Computed values

ScTi₄N₄ in #87 was studied in PBEsol, where its calculated energy gap equals 0.00 eV.

Within r2SCAN+rVV10, Sn₅PoTe₄ in #160 is found to have a calculated energy gap of 0.18 eV.

Within DD-r2SCANH with spin-orbit coupling, Li₁₀Au₃Zn₄GaAl₂As₁₀ in #21 is found to have a calculated energy gap of 0.90 eV.

Within vdW-DF3-opt2, PbSc₂Se₄ in #166 is found to have a calculated energy gap of 0.77 eV.

Within r2SCAN+rVV10, Lu2PtO2 in P-3m1 is found to have a calculated energy gap of 0.40 eV.

AlSb in #55 was studied in HSE06, where its calculated energy gap equals 1.56 eV. In the lab, AlSb (phase not stated) shows a band gap of 1.6 eV (indirect, approximate absorption edge, optical absorption).

pyrochlore Bi₂Sn₂O₇ in #227 was studied in HSE06, where its calculated energy gap equals 3.83 eV. In the lab, Bi2Sn2O7 (phase not stated) shows an optical gap of 2.79 eV (powder, direct-transition Tauc plot, UV-vis diffuse reflectance).

LuNiAs in #216 was studied in r2SCAN, where its calculated energy gap equals 0.54 eV.